SnGeSi (space group C2/m), (001) surface plane, slab thickness 5.3 Å, H-passivated by PBE+D3(BJ) → ionization energy 4.92 eV
MoW2Ta (space group Cmm2), (010) surface plane, film 4.5 angstroms in thickness by PBEsol → computed band gap 0.00 eV